First-principles data

Compound & Symmetry & Theory & Result & experimental value \\
\hline
RbTa(PO$_{4}$)$_{2}$ & #12 & r²SCAN+rVV10 & V/N 15 A^3/atom & - \\
NaReO$_{3}$ & #221 & r²SCAN+rVV10 & ρ 7.58 g/cm3; decomposition energy ΔE$_{d}$ (compound minus competing phases) 2 meV atom⁻¹; cohesive energy 5.42 eV atom⁻¹; DOS at the Fermi level 0.29 per eV per atom & - \\
LiPdH & #123 & DFT (r2SCAN) & formation enthalpy -0.4 eV atom⁻¹ & - \\
CaPt$_{2}$O$_{4}$ & #131 & DFT (r2SCAN) & formation enthalpy -1.3 eV atom⁻¹ & - \\
Ba2N2Te & C2/m & r²SCAN+D3, from the optical spectrum & plasma frequency of the conduction electrons 2.13 eV & - \\
half-Heusler LiZnAs & #216 & DFT (r2SCAN) & ρ 4.86 g/cm3; decomposition energy ΔE$_{d}$ (compound minus competing phases) 98 meV atom⁻¹; cohesive energy 2.50 eV atom⁻¹ & density = 4.58 g/cm³ (zincblende) \\
KTh2Se6 & Immm & r²SCAN+rVV10 & bandwidth of hyperbolic dispersion 1.62 eV; chroma in the L*a*b* color space 10; lightness L* 61; CIELAB a* 4; b* color value (+ yellow, − blue) 9; minimum plasma energy over polarizations 0.16 eV & - \\
Li6Al5H5 & R-3m & r²SCAN+rVV10 & largest minus smallest principal plasma frequency 5.80 eV & - \\